First-principles data

| crystal | case | functional | remark | dipole moment per step-edge period μ_step (positive for a work function decrease) [D] |
|---|---|---|---|---|
| CoSi2 (cobalt disilicide) | open step along [11-2] on the (111) surface, structure: fluorite (C1), reconstruction: none, terrace termination: full Si-Co-Si layer, step height: one layer, vicinal surface: (597), terrace width: 13.2 Å, edge termination: third lowest in PBEsol energy at mid-range μ, least coordinated atom: Co (CN 4), Si deficiency relative to bulk and terraces: 1 per period | LDA on rescaled PBEsol geometries | such dipoles came out smaller than the few measured ones | 0.659 |